Calculated properties

According to HISS, Zr3Ti2Ag (P4/mmm, tetragonal) has a computed band gap of 0.00 eV.